1. pristine platinum (111) substrate, C atom (bonded to 3 H and N; one of 4 alike) of intact adsorbed SiMe2(NMe2)2, adsorbate coverage of 0.94 per nm²: r2SCAN+rVV10 minimum bond distance r_min(C–H) 1.09 Å, maximum C–H bond length 1.10 Å, bond length d(C-N) 1.49 Å, height relative to the topmost heavy atom of the surface before adsorption 2.9 Å
2. α-cristobalite SiO₂(101) surface with 2.4 OSi(CH3)3 and 2.4 OH groups per nm², C atom (in a molecule with no bond to the surface; bonded to 3 H and N; C-N 1.45 Å; one of 7 alike) of intact adsorbed Sn(NMe2)4, adsorbate coverage of 0.61 per nm²: r2SCAN+rVV10 (remark: one of several forms of this termination; at best metastable, as a reacted form is lower) minimum bond distance r_min(C–H) 1.09 Å, maximum C–H bond length 1.10 Å, height relative to the topmost heavy atom of the surface before adsorption 1.3 Å
3. bare cubic TaN(100), distorted, C atom (bonded to 3 H and Al) of intact adsorbed AlMe2(OiPr), coverage 0.65 per nm²: r2SCAN+rVV10 (remark: the thin slab distorts; the surface is metastable, as it has a lower form) minimum bond distance r_min(C–H) 1.09 Å, maximum C–H bond length 1.10 Å, bond length d(C-Al) 1.95 Å, height relative to the topmost heavy atom of the surface before adsorption 3.6 Å
4. pristine aluminum (111) substrate, C atom (bonded to 3 H and N; one of 6 alike) of intact adsorbed HfCp(NMe2)3, adsorbate coverage of 0.91 per nm²: r2SCAN+rVV10 minimum bond distance r_min(C–H) 1.09 Å, maximum C–H bond length 1.10 Å, bond length d(C-N) 1.45 Å, height relative to the topmost heavy atom of the surface before adsorption 6.8 Å
5. bare (100)-oriented silicon surface with asymmetric dimers in a primitive (2×2) pattern, C atom (in C2H6N; bonded to 3 H and N; one of 2 alike) of the adsorbed product of the step Ti(NMe2)4 → Ti(NMe2)3* + NMe2*, adsorbate coverage of 0.85 per nm²: r2SCAN+rVV10 (remark: the product may have lower forms) minimum bond distance r_min(C–H) 1.09 Å, maximum C–H bond length 1.10 Å, bond length d(C-N) 1.45 Å, height relative to the topmost heavy atom of the surface before adsorption 1.7 Å
6. clean GaAs(110) surface, C atom (in C6H18N3Ti; bonded to 3 H and N; one of 6 alike) of the adsorbed product of the step Ti(NMe2)4 → Ti(NMe2)3* + NMe2*, adsorbate coverage of 0.74 per nm²: r2SCAN+rVV10 (remark: the product may have lower forms) minimum bond distance r_min(C–H) 1.09 Å, maximum C–H bond length 1.10 Å, bond length d(C-N) 1.48 Å, height relative to the topmost heavy atom of the surface before adsorption 2.6 Å